r2SCAN+rVV10 gives Ag2AuSbSe4 (space group I-4, no. 82) a number of 4d electrons per silver atom in filled states of 9.8, an Ag 4d-band center vs. E_F (occupied states) of -3.79 eV, a number of 5d electrons per gold atom in filled states of 9.7, an Au 5d-band center vs. E_F (occupied states) of -3.59 eV, a number of 5s electrons per antimony atom in filled states of 1.6 and a Sb 5s-band center vs. E_F (occupied states) of -10.80 eV.
DFT (r2SCAN) gives LaCoZn2 (space group Cmcm, no. 63) a number of 5d electrons per lanthanum atom in filled states of 2.8, a La 5d-band center vs. E_F (occupied states) of -2.30 eV, a number of 4f electrons per lanthanum atom in filled states of 0.3, a La 4f-band center vs. E_F (occupied states) of -1.31 eV, a number of 3d electrons per cobalt atom in filled states of 8.0 and a Co 3d-band center vs. E_F (occupied states) of -1.78 eV.
r2SCAN+U gives Bi2NiTcO6 (space group P21/c, no. 14) a number of 6s electrons per bismuth atom in filled states of 1.8, a centre of gravity of the occupied Bi 6s states with respect to the top of the valence band of -9.35 eV, a number of 6p electrons per bismuth atom in filled states of 1.3, a centre of gravity of the occupied Bi 6p states with respect to the top of the valence band of -5.12 eV, a number of 3d electrons per nickel atom in filled states of 8.2 and a centre of gravity of the occupied Ni 3d states with respect to the top of the valence band of -3.98 eV.
DFT (r2SCAN) predicts that TiNb3Ga2 (space group Cmmm, no. 65) has a number of 3d electrons per titanium atom in filled states of 2.8, a Ti 3d-band center vs. E_F (occupied states) of -1.31 eV, a number of 4d electrons per niobium atom in filled states of 4.3, a Nb 4d-band center vs. E_F (occupied states) of -1.92 eV, a number of 4s electrons per gallium atom in filled states of 1.0 and a Ga 4s-band center vs. E_F (occupied states) of -6.98 eV.
DFT (r2SCAN) predicts that LaSc4Al5 (space group P4/mmm, no. 123) has a number of 3p electrons per aluminum atom in filled states of 2.3 and an Al 3p-band center vs. E_F (occupied states) of -2.50 eV.
DFT (r2SCAN) predicts that Mg3ZnO4 (space group P4/mmm, no. 123) has a number of 3d electrons per zinc atom in filled states of 9.9, a centre of gravity of the occupied Zn 3d states with respect to the top of the valence band of -4.86 eV, a number of 2p electrons per oxygen atom in filled states of 5.5 and a centre of gravity of the occupied O 2p states with respect to the top of the valence band of -2.83 eV.
DFT (r2SCAN) predicts that manganese distannide (MnSn2) (space group I4/mcm, no. 140) has a number of 3d electrons per manganese atom in filled states of 5.7, a Mn 3d-band center vs. E_F (occupied states) of -3.03 eV, a number of 5s electrons per tin atom in filled states of 1.6, a Sn 5s-band center vs. E_F (occupied states) of -7.18 eV, a number of 5p electrons per tin atom in filled states of 2.7 and a Sn 5p-band center vs. E_F (occupied states) of -3.36 eV.
DFT (r2SCAN) predicts that Eu2PdSi3 (space group P6/mmm, no. 191) has a number of 3p electrons per silicon atom in filled states of 2.8 and a Si 3p-band center vs. E_F (occupied states) of -2.95 eV.